BaCrSb2 (I4/mmm), P = 4 GPa by PBE => volume per atom 27.8 Å³/atom
Zn2Al5 (C2/m), under biaxial strain of -3% in the (001) plane by PBE (remark: doubtful) => strain energy per atom 6.347 meV per atom
Fe3Sn (Fm-3m) by LDA => computed band gap Eg 0.00 eV
VP2 (C2/m) by SevenNet-0 (machine-learned potential) => volume per atom 13.7 Å³/atom
HfZrH4 (Fd-3m) by PET-MAD-S 1.6 (machine-learned potential) => volume per atom 9.0 Å³/atom
CaCeCuO4 (Aem2), -1% biaxial strain in the (001) plane by LDA => average DOS within approximately ±0.4 eV of the Fermi level 0.370 states/eV per atom, strain energy per atom 1.939 meV per atom, average in-plane normal stress (+ tensile, − compressive) -2.376 GPa
ZrNb2MoN4 (Cm), under biaxial strain of +3% in the (100) plane by PET-OMat-S (machine-learned potential) => strain energy per atom 25.59 meV per atom, average in-plane normal stress (+ tensile, − compressive) 11.16 GPa
BaCaTi2O6 (Fm-3m) by HSE06 => computed direct band gap 3.208 eV
AlB6N4Sb3 (Cm) by PBEsol => formation enthalpy -0.37 eV atom⁻¹
CdZnTe2 (P3m1) by r2SCAN => computed band gap Eg 1.36 eV
SnSi3 (P3m1), constrained to the GeSi3 lattice by GFN1-xTB (tight binding) => wavenumber of the lowest-lying optical phonon at the Brillouin zone centre (negative if imaginary) 18.32 cm⁻¹
GeSi4C5 (Cm), P = 12 GPa by r2SCAN => hole conductivity effective mass (directional harmonic mean) 0.467 m_e